Computed values

At the DFT (PBEsol) level, a neutral Rh-on-Si antisite (RhSi) in MgRhSi₂ in Cmcm (32-atom simulation cell) shows a density of states within about 0.4 eV of the Fermi level of 0.324 states/eV per atom.

According to SevenNet-0 (machine-learned potential), CaORu₂S₅ in Cm has a shear modulus (Hill average) of 26.20 GPa, a Young's modulus (Hill average) of 70.66 GPa, a highest zone-centre vibration of the computed cell of 547.4 cm⁻¹, a Poisson's ratio (Hill average) of 0.348, a longitudinal speed of sound in a polycrystal of 5.092 km/s and a transverse speed of sound in a polycrystal of 2.457 km/s.

At the AM05 level, BiIn₄Te₃ in I4/mmm shows a density of states within about 0.4 eV of the Fermi level of 0.372 states/eV per atom.

According to PBEsol+SOC, the (110) surface of HfNbMn2 in P4/mmm (4.3 Å film) has a density of states within about 0.2 eV of the Fermi level of 1.414 states/eV per atom, a largest spin moment on one atom of 1.743 μB and a largest orbital moment on one atom, in size of 0.028 μB.

According to DFT (PBEsol), the (001) surface of TaPd2Au6 in C2/m (12.2 Å film) has a work function of 5.03 eV.

According to r2SCAN meta-GGA, Cu₃Ni₅Ru in Imm2 has a bulk modulus of 201 GPa.

According to MEAM (force field), the (110) surface of CrNi4 in I4/m (7.8 Å film) has a surface energy of 2.09 J/m2.

According to SCAN, the (001) surface of Al₂Ge₂O₇ in C2/c (9.1 Å thin film) has an electron affinity of 4.28 eV.